DFT results

compound & case & theory & remark & result \\
\hline
P41212 Ti5Si4(001) on P4/nmm BaHI(001) & - & r2SCAN+rVV10 & this method failed a lab check: work of separation & work of separation 0.66 J/m² \\
W_Ti at the TiN(001)/In0.5Ga0.5As(001) interface & areal density 1.44 × 10¹⁴ cm⁻² & HSE06 hybrid DFT & the Fermi level reaches a band edge; a coarse k-mesh; an idealized interface; the same calculation in r2SCAN failed its lab check on Si and Ge & shift of the electron barrier (doped less clean) -0.07 eV \\
P6/mmm AlB2(0001) on P-4m2 Si3Ge(112) [diamond structure (110)] & - & r2SCAN+rVV10 with HSE06 band edges & this method failed a lab check: a barrier's change between two metals on one substrate & electron barrier 0.36 eV; hole barrier 0.47 eV \\
rhombohedral Sb2Te3(0001)/rhombohedral B(10-11) junction & - & r2SCAN+rVV10 & - & shortest distance across 2.29 Å; interface dipole -0.69 eV \\